Within LAK on r2SCAN geometries, an O atom (bonded to 2 In and 1 Ga at 1.88 to 2.21 Å) in amorphous In-Ga-Zn oxide (In:Ga:Zn = 5:1:3) (defect-free, quenched sample 2) (remark: such values missed their lab check; a learned potential made the glass) is found to have a NQCC C_Q for ¹⁷O of 3.86 MHz.
An O atom (bonded to 1 In, 1 Ga and 1 Zn; 3.14 Å from the defect) at interstitial H (charge +1; as a hydroxyl; nearest metals Ga at 2.4 Å, In at 2.7 Å, In at 2.7 Å, Ga at 3.0 Å and Zn at 3.3 Å) in amorphous In-Ga-Zn oxide (In:Ga:Zn = 1:3:2) was studied in r²SCAN (remark: such values missed their lab check; a learned potential made the glass), where its NQCC C_Q for ¹⁷O equals 6.12 MHz and its EFG tensor asymmetry equals 0.28.